DFT results

r2SCAN gives AlMg2NaSe4 (I-42m) (on the lattice of NaMg2AlS4) a mean NN distance of 2.388 angstrom and a ⟨d⟩ from the Se site to its 4 NNs of 2.466 angstrom.